First-principles data

Crystal  Space group  Case  Method  Remark  Result
bare Ru(0001) versus methylated amorphous SiO2 (a model of SiOCH), with 2.8 Si-CH3 and 1.4 OH per nm²  -  initial uptake of (2,4-dimethylpentadienyl)(ethylcyclopentadienyl)ruthenium after the inhibitor trimethoxy(propyl)silane (100 Pa; a full layer wherever it stays), precursor at 10 Pa  transition-state theory on rev-vdW-DF2//r²SCAN+rVV10 (no better than guessing on published processes)  this method missed its lab check on sticking probabilities; first steps on ideal surfaces, not a film's selectivity; one patch of a glass that a learned potential made; the slab may have a lower form; this approach missed its lab check on selectivity; uptake on Ru(0001) may be too high; uptake on SiOCH may be too low  log10 of the Ru(0001)/SiOCH uptake rate ratio at 250 °C -6.0; log10 of the Ru(0001)/SiOCH uptake rate ratio at 350 °C -5.2
monoclinic (P21/c) Hf0.5Zr0.5O2 with Gd on 18.8% of the cation sites and compensating vacancies on 4.69% of the O sites  -  stress-free, one quasi-random Hf13Zr13Gd6O61 cell  DFT (LDA)  not checked against measurements; 4f levels left out  calculated VBM–CBM gap (counting any defect levels) 3.6 eV
tetragonal PbTiO₃  -  Ga substitutional on Ti, μ_i = μ_i(pure element) for every species  rev-vdW-DF2 with HSE06 band edges  not checked against measurements  formation energy for E_F in the middle of the band gap 4.20 eV; most stable charge state with the Fermi level at midgap -1 e
W₂B  I4/mcm  r2SCAN-optimized geometry  r²SCAN + SOC + Boltzmann transport with a constant mean free path  not checked against measurements; the lattice has imaginary phonons at 295 K in one or more functionals  orbital magnetoresistance with the field perpendicular to the current (three-axis average, field × mean free path = 100 T nm) 1.1 %; orbital magnetoresistance with the field perpendicular to the current (three-axis average, field × mean free path = 1000 T nm) 35 %; longitudinal orbital MR (three-axis average, field × mean free path = 100 T nm) 0.33 %; longitudinal orbital MR (three-axis average, field × mean free path = 1000 T nm) 11 %
monoclinic HfO₂  -  H interstitial neighboring a C substitutional on O, minimum-energy configuration at every charge state  DFT-r2SCAN  not checked against measurements  lowest diagonal component of the elastic dipole tensor in its principal axes, for charge state +1 and a Fermi level at the valence band edge (positive if it swells the crystal) -0.6 eV; middle eigenvalue of the elastic dipole tensor, charge state +1, E_F at the valence band maximum (positive for lattice expansion) 5.7 eV; largest eigenvalue of the defect force-dipole tensor at charge +1, with the Fermi level at the valence band edge (positive when the defect expands the lattice) 9.4 eV
Si–Cl scission by aqueous HF₂⁻ in Si(OSiH₃)(OH)₂-Cl (cluster model for residual chlorine in SiO₂)  -  3 additional explicit water molecules, 1 M etchant, associative mechanism  ωB97M-V/C-PCM//B3LYP-D4  this method missed its lab check; the change with temperature is unreliable  common logarithm of the transition-state theory (TST) rate per bond per second in 1 molar etchant at 80 °C 7.6
clean InP(001)-2×4 with mixed dimers  -  reaction Al(CH3)3(g) → Al(CH3)2* + CH3* (dissociative adsorption; Al(CH3)2 goes to the P atom and CH3 to the In atom) at the two atoms of one dimer (bare In and bare P), 2.77 nm² cell  ωB97M-V//r²SCAN+rVV10  not checked against measurements  precursor-state adsorption energy before reaction (negative = bound) -1.15 eV; reaction energy from separated reactants to product -1.11 eV
an O vacancy in a stack of amorphous SiO2 between TiN(001) electrodes with 1.7 more O per nm²  -  10.1 Å from the electrode's outer plane at interface 1, in the amorphous SiO2, at a site bonded to 2 Si, 8.6×10¹³ per cm²  DFT-HSE06  one site in one model; not checked against measurements  formation energy with the electron reservoir at the electrode Fermi level and O₂ molecules as the atomic reservoir 6.00 eV; scavenging energy to move this site's O into the electrode (negative if favourable), on an inner site of the electrode's N, which is pushed towards the interface or into it 4.43 eV; scavenging energy for moving this site's O into an existing N vacancy in the electrode (negative = favourable) 1.86 eV; energy to move O from this site to the nearer interface (negative if favorable) 2.12 eV
wurtzite-structure Al₀.₇₅Sc₀.₂₅N with 4.17% of its cation sites occupied by Y  -  fully relaxed, single Al₃₄Sc₁₂Y₂N₄₈ SQS  DFT-PBEsol  -  ε_⊥^S (static, E ⊥ c) 9.95; static dielectric tensor component ε_33 at fixed strain 13.35
purple plague (AuAl₂)  Fm3̄m  (110) surface orientation, [11̄0] transport direction, no grain boundaries, purely diffuse surface scattering  r²SCAN + a Boltzmann size-effect model  not checked against measurements; its bulk resistivity comes from a calculation that missed its lab check  295 K resistivity of a square nanowire, 5 nm × 5 nm cross-section 28.2 μΩ-cm; 295 K resistivity of a square nanowire, 10 nm × 10 nm cross-section 16.8 μΩ-cm; 295 K resistivity of a square nanowire, 20 nm × 20 nm cross-section 11.1 μΩ-cm
rs-Zn₀.₆₇Mg₀.₃₃O with 16.7 cation% Be  -  fully relaxed, single Zn₂₄Mg₁₆Be₈O₄₈ SQS  HSE06 on r²SCAN+rVV10 geometries  not checked against measurements  VBM relative to wurtzite, aligned at the anions 0.62 eV; CBM relative to wurtzite CBM (aligned at the anions) 0.51 eV
near-interface oxygen vacancy in a-Al₂O₃/a-InGaZnO₄  -  5.1 Å into the amorphous Al2O3 from interface 2, total charge +2, reaction: H in the O vacancy + H on a nearby anion → the vacancy + H2  HISS + transition-state theory with a kT/h prefactor  one path at one site in one model; not checked against measurements  log10(k_forward [s⁻¹]), ZPE included, at 125 °C 0.0; log10(k_forward [s⁻¹]), ZPE included, at 400 °C 5.5
fcc Al(111) roughened by a two-layer-high mound of about one monolayer of its own atoms  -  simulation cell covering 111 Å² of surface  r²SCAN + Boltzmann transport  this method missed its lab check  drift-momentum loss fraction 1 − p on electron scattering (specular = 0) 1.002; (ρ − ρ_bulk)·d per surface of a thick film 9.49 μΩ cm nm
C in place of one Ir atom 3.5 Å below the Si-terminated IrSi(011) surface  -  axes b < a < c, C relaxes off the site  BEEF-vdW on rescaled rev-vdW-DF2 geometries  the same calculation in rev-vdW-DF2 missed its lab check on pure metals; a whole plane shifted sideways, so it may depend on the slab's size  substitution energy of C for Ir (C referenced to gas-phase CH₄ minus 2 H₂, Ir to solid Ir) 4.29 eV
CF₃CHF⁻ + CHF₂⁺ ion-pair channel of gas-phase CF₃CHFCHF₂ under electron impact  -  parent molecule: 1,1,1,2,3,3-hexafluoropropane  PBE0-D3(BJ)//ωB97X-D3(BJ)  not checked against measurements  E_th (thermochemical, 0 K) 11.18 eV
amorphous indium zinc oxide with an atomic In:Zn ratio of 1:3  -  O atom (neighbours Zn at 1.95 Å (which has 4 O), Zn at 2.01 Å (4 O), Zn at 2.01 Å (3 O), In at 2.08 Å (5 O); 2.77 Å from the defect) at an O vacancy (charge 0; the missing O was bonded to 1 In and 3 Zn; nearest metals Zn at 1.6 Å, Zn at 1.8 Å, In at 1.9 Å, Zn at 3.1 Å and Zn at 3.2 Å), 1 eV line broadening, absolute energy scale set by the measured peak of ZnO  r²SCAN with half a core hole  such values missed their lab check; a learned potential made the glass; it may ionize in a larger cell  O K-edge onset energy (σ = 0.25 Mb) 531.31 eV; centre of gravity of the oxygen K-edge X-ray absorption spectrum over 528–548 eV 538.98 eV; position of the 1st of 3 absorption peaks at the O K edge 533.6 eV; O K-edge XAS peak position (peak 2 of 3) 538.6 eV; O K-edge absorption peak energy (3rd of 3 peaks) 546.9 eV
ring-opening reaction of cyclo[C(CHC)CHCHCHCH]* to adsorbed CHCHCHC(CH)CHC over Ru(0001)  -  -  harmonic transition-state theory on optB88-vdW//rev-vdW-DF2  the same calculation in rev-vdW-DF2 missed its lab check on barriers  log10 k_fwd (s⁻¹) at 200 °C 2.5; log10 k_fwd (s⁻¹) at 300 °C 4.2; log10 k_fwd (s⁻¹) at 400 °C 5.5; log₁₀ of the backward rate constant k_b (s⁻¹) at 300 °C 7.6
the gas-phase abstraction Ta((CH3)3CN)(N(CH3)2)3 + H → Ta((CH3)3CN)(CH3NCH2)(N(CH3)2)2 + H2  -  -  ωB97M-V//ωB97X-D3(BJ)  this method missed its lab check on transition metals' reaction enthalpies  ΔH of reaction at 298 K -58.1 kJ mol⁻¹; ΔG_rxn (100 °C, 1 bar) -71.7 kJ mol⁻¹; ΔG_rxn (200 °C, 1 bar) -75.5 kJ mol⁻¹; ΔG_rxn (300 °C, 1 bar) -79.5 kJ mol⁻¹; ΔG_rxn (400 °C, 1 bar) -83.5 kJ mol⁻¹
neutral Pt atom interacting with a neutral Pb atom in vacuum  -  lowest potential curve found, separated-atom asymptote set to zero  scalar-relativistic LDA  not checked against measurements; lacks spin-orbit coupling, which matters here  pair potential V(r) at r = 1.2 Å 156.2 eV; pair potential V(r) at r = 1.3 Å 100.4 eV; pair potential V(r) at r = 1.4 Å 64.04 eV; pair potential V(r) at r = 1.5 Å 39.48 eV; pair potential V(r) at r = 1.6 Å 22.91 eV; pair potential V(r) at r = 1.8 Å 5.005 eV
clean Si(001)-(2×1) surface  -  reaction SiH4(g) → SiH3* + H* (dissociative adsorption) at the two atoms of one dimer (bare Ge and bare Ge), in-plane supercell area 2.36 nm²  transition-state theory on r²SCAN+rVV10  this method missed its lab check on barriers  log10 of the number of barrier crossings per second per free site from the gas at 1 Torr, 400 °C 1.8; log10 of the number of barrier crossings per second per free site from the gas at 1 Torr, 600 °C 2.2; log10 of the number of barrier crossings per second per free site from the gas at 1 Torr, 800 °C 2.5; log10 of the number of barrier crossings per second per free site from the gas at 1 Torr, 1000 °C 2.7; log10 of the rate constant in s⁻¹ from the adsorbed state at 400 °C 8.5; log10 of the rate constant in s⁻¹ from the adsorbed state at 600 °C 9.4
CoSi2  Fm-3m  free-standing 1.74 nm thick (111) film, 17 atomic layers, both faces Si-terminated and cut 1.53 Å above the next Si layer, 300 K, current along [10-1]  DFT-r2SCAN  not checked against measurements  ballistic-limit G/W (chemical potential shift Δμ = -0.2 eV) 17.8 G₀/nm; ballistic-limit G/W (chemical potential shift Δμ = -0.1 eV) 16.2 G₀/nm; ballistic-limit G/W (chemical potential shift Δμ = +0.1 eV) 15.5 G₀/nm; ballistic-limit G/W (chemical potential shift Δμ = +0.2 eV) 14.9 G₀/nm
CuAu-I ordered In₀.₅Ga₀.₅As  P4̄m2  Zr substitutional on Ga, In and Ga in alternate (001) planes (the real alloy is mostly random), charge +1, atom: In with 4 As at 2.62 to 2.65 Å, 4.2 Å from the defect  r²SCAN ΔSCF  such values missed their lab check, which had only other elements; one k-point can split like atoms by about 0.3 eV  change in indium 3d binding energy from its perfect-crystal value 0.25 eV; In 3d BE shift due to initial-state effects, relative to the perfect lattice 0.26 eV; core-hole screening component of the indium 3d XPS chemical shift vs. the defect-free crystal -0.01 eV
anatase polymorph of TiO₂ with 1 O-site vacancy and substitution of 2 Ti by Al per 8 formula units  -  lowest arrangement found, (001) film at -2% biaxial strain, space group P-1  DFT-PBEsol  not checked against measurements; the anatase cell is partly reconstructed; functionals give different forms of the anatase cell; its symmetry isn't settled  lowest optical phonon frequency ω(Γ) for the 23-atom cell with no LO-TO correction 13 cm^-1; ω_max(Γ) (optical modes, 23-atom cell, no LO-TO splitting) 941 cm^-1
Al(CH3)3F adsorbed on Al-terminated RuAl(100)  -  -  RPBE//rev-vdW-DF2  the same calculation in rev-vdW-DF2 missed its lab check  E_form using solid Al and CH₄, HF and H₂ gases as references -0.27 eV